Calculated properties

## 3R-NbSe$_2$, 2D slab, 4 monolayers
PBE+D3(BJ) results
mean distance to the closest neighbouring atom: 2.592 Å
vertical distance between the top and bottom atoms: 22.08 Å
average interlayer distance d: 6.233 Å